Calculated properties

* amorphous InGaZnO4 of low density (5.53 g/cm³), O atom (bonded to 1 In, 1 Ga and 2 Zn at 1.84 to 2.28 Å), defect-free, quenched sample 8: r²SCAN (remark: such values missed their lab check; a learned potential made the glass) C_Q (e²qQ/h) of ¹⁷O -2.73 MHz, EFG tensor asymmetry 0.67